Computed values

Crystal	System	Theory	Remark	Vertical +2-to-+1 level measured from the valence band maximum of 4H-SiC [eV]	E_rel (q: +2 → +1, after the vertical transition) [eV]	Vertical +1-to-+2 level measured from the valence band maximum of 4H-SiC [eV]	E_rel (q: +1 → +2, after the vertical transition) [eV]	Offset ΔQ of the potential energy minima in the configuration coordinate diagram, +2/+1 [amu^½ Å]
interstitial C near the interface of SiO2 on the polar faces of 4H-SiC (model 3)	3.6 Å into the 4H-SiC from interface 2, the C face, (000-1), of 4H-SiC against SiO2, bonded to 1 C + 3 Si at charge +2, bonded to 1 C + 3 Si at charge -2	HSE06	one site in one model; this method missed its lab check	1.42	0.60	0.15	0.67	1.4